Simulation summary

Compound & Space group & Method & Calculated density [g/cc] & Formation energy ΔE$_{cp}$ relative to the most competing phases [meV/atom] & Cohesion energy [eV atom⁻¹] \\
\hline
monoclinic Ag$_2$HgSSnTe$_3$ & No. 8 & r2SCAN+rVV10 & 6.44 & 46 & 2.81 \\